DFT results

We ran HSE06 on a W_Ge center in Ge-I (remark: a charge may not be stable; a further charge may be stable; this method missed its lab check) and found that its upper limit of the stable charge-state range is 0.00 e and its lowest stable defect charge state is -1 e. We ran r2SCAN on polar orthorhombic (Pca21) ZrO2 with Sr on 6.25% of the cation sites and compensating vacancies on 3.12% of the O sites ((001) film at +2% biaxial strain, one quasi-random Zr30Sr2O62 cell) (remark: not checked against measurements) and found that its a-axis lattice constant is 5.416 Å, its b lattice parameter is 5.180 Å and its cell parameter c is 5.092 Å. When a C_i center in β-Si3N4 (charge 0, spin 1, about Cs symmetry, nucleus: Si with 4 N at 1.73 to 1.74 Å, 5.25 Å from the atom with the most spin) is calculated with DD-PBE0 on HSE06 geometries, the atomic spin population (Voronoi partitioning) is 0.003 electrons. We ran HSE06 on r²SCAN geometries on Sb on Ga's site at the extrinsic stacking fault on (0001) in GaN (space group P63mc) (charge 0) (remark: not checked against measurements; a lower structure may be missing) and found that its segregation energy at the site closest to the fault plane (negative = bound) is -0.096 eV and its ΔE_seg (most favorable site near the fault, negative = segregation favored) is -0.097 eV. We ran PBEsol on r²SCAN+rVV10 geometries on a free-standing (001) film of 6 cation layers cut from polar orthorhombic (Pca21) Hf0.5Zr0.5O2 (polar axis c, Hf and Zr in alternate planes, with 1 × (O added as a peroxide) on each face per 26 Å² cell, faces named by its polarization as cut) (remark: not checked against measurements) and found that its total energy of the corresponding bulk phase relative to the bulk m-phase (P21/c) is 55.8 meV per cation. When rutile TiO2 with 4 Ta for Ti and 1 Ti vacancy in 16 formula units (lowest arrangement found, stress-free, space group C2, the ideal rutile cell's axes a ≤ b, single domain at 0 K and fixed strain) is calculated with PBEsol (remark: the same calculation in r2SCAN+rVV10 missed its lab check; the rutile cell can't hold a distortion that may lower it; functionals disagree on whether it's polar; the cell is polar, so this may be a frozen ferroelectric's response; undoped rutile TiO2 comes out much too soft), the mean static dielectric constant ε_0 is 192, the a-axis static dielectric constant is 172, the static dielectric constant along b is 172 and the static dielectric constant along c is 232. We ran CCSD(T)//ωB97X-D3(BJ) on the gas-phase ion-pair formation e⁻ + GeOF → GeF⁺ + O⁻ + e⁻ (remark: not checked against measurements) and found that its thermodynamic threshold (T = 0 K) is 10.14 eV. When initially bare GaAs(110), after adsorbing 1.5 Cl per nm² (1.35 nm² cell) is calculated with r²SCAN+rVV10, the average Bader charge, before surface modification, on surface Ga atoms that receive 1 added Cl is 0.68 e, the mean Bader charge of surface Ga bonded to 1 added Cl, after modification is 0.98 e, the mean Ga–As back-bond length before modification, for back bonds that stay intact, surface Ga bonded to 1 of the added Cl is 2.416 Å and the mean bond distance from surface Ga carrying 1 added Cl to its back-bonded As neighbours, intact bonds, after modification is 2.478 Å. When the aqueous cleavage of the Ge-Ge bond of Ge(GeH3)(OH)2-GeH3 (a cluster model of germanium) by H3PO4 (3 further explicit waters, etchant at 1 mol/L, associative path) is calculated with PBE0-D3(BJ)/SMD//B3LYP-D4 (remark: this method missed its lab check; ωB97M-V's barriers for Ge and SiGe are far above those from measured etch rates), the effective activation Gibbs energy at 25 °C (maximum rise above the lowest preceding minimum, reactants included) is 133.8 kJ/mol and the log10(k_Eyring/s⁻¹) per bond at 25 °C with 1 mol/L etchant is -10.7. When a Bi_Ga center in beta-Ga2O3 (charge 0, on the Ga site with 6 O at 1.94 to 2.07 Å) is calculated with r2SCAN (remark: such values missed their lab check, which had only other elements), the initial-state Ga 2p core-level binding-energy shift relative to the perfect crystal, averaged over 2 atoms 3.2 Å from the defect center is -0.01 eV, the mean Ga 2p BE shift vs. defect-free bulk in the initial-state approximation (2 atoms 3.3 Å from the defect centre, lower-valued of 2 groups at this distance) is 0.01 eV, the Ga 2p BE(defective) − BE(pristine), initial state only, 2-atom mean for the higher-valued of 2 kinds of site at 3.3 Å from the defect centre is 0.10 eV, the initial-state ΔE_B(Ga 2p), defective minus perfect crystal, for a single atom 3.4 Å from the defect centre (lower signed value of 2 site types there) is -0.05 eV, the initial-state Ga 2p core-level binding energy shift relative to the pristine crystal for an atom 3.4 Å from the defect center (higher value of 2 inequivalent site types at that distance) is 0.04 eV and the Ga 2p XPS binding energy shift from the pristine host (initial-state approximation, one atom 4.5 Å away from the defect center) is 0.17 eV. We ran transition-state theory on optB88-vdW//r²SCAN+rVV10 on the reaction MoCl5 → MoCl4* + Cl* at a full inhibitor layer of thiophene (bound by thiophene → C4H4S*; 2.6 per nm²), less one molecule per cell, on bare Mo(110) (1.54 nm² cell, gas at 10 Pa) (remark: not checked against measurements; an upper limit; with estimated vibrations) and found that its log10 of the probability of reaction per gas-surface collision at 400 °C is 0.0. When interstitial bromine diffusion in NiAl (space group Pm-3m) is calculated with PBEsol on rescaled r²SCAN geometries (remark: not checked against measurements; the small cell strains the interstitial, raising its energy; the small cell strains the saddle, raising its energy), the 3D migration energy barrier E_m without zero-point correction is 0.38 eV and the activation energy for three-dimensional migration including r2SCAN zero-point energy is 0.37 eV. We ran r²SCAN+rVV10 on H-covered Rh(111) at a coverage of 8.0 H atoms/nm², starting from the clean surface (0.75 nm² cell) (remark: its electronic state is in doubt; r2SCAN+rVV10's magnetism here may be an artefact; this method missed its lab check on level shifts) and found that its WF is 5.33 eV and its ΔΦ relative to the unmodified surface is 0.09 eV. When an O atom (bonded to 1 Ga and 2 Zn; 2.72 Å from the defect) at an O vacancy (charge 0; the missing O was bonded to 1 In, 1 Ga and 2 Zn; nearest metals Ga at 1.7 Å, Zn at 1.8 Å, Zn at 2.3 Å, In at 2.4 Å and Zn at 3.2 Å) in amorphous form of InGaZnO4 is calculated with r2SCAN (remark: such values missed their lab check; a learned potential made the glass), the nuclear quadrupole coupling constant C_Q of ¹⁷O is -4.83 MHz and the asymmetry parameter η of the electric field gradient tensor is 0.84. When wurtzite AlN with Zn on 8.33% of the cation sites and V on 4.17% of the cation sites (stress-free, one quasi-random Al42Zn4V2N48 cell) is calculated with r²SCAN+rVV10, the volume per cation is 21.05 Å^3, the axial ratio c/a is 1.603 and the mean wurtzite u value is 0.3814. We ran rev-vdW-DF2//PBE0-D3(BJ) on the gas-phase reaction Sc(N(CH3)2)3 → ScH(N(CH3)2)2 + CH3NCH2 (remark: the same calculation in ωB97M-V missed its lab check on main-group barriers; the saddle lies below the separated products) and found that its activation enthalpy at 298 K (one step) is 96.2 kJ/mol.